Simulation summary

## amorphous Ge40As25S35
r2SCAN+rVV10 results
remark: a learned potential made the glass; this method failed its lab check; its conductivities tend to be low
harmonic (Allen-Feldman) thermal conductivity at 600 K: 0.248 W m-1 K-1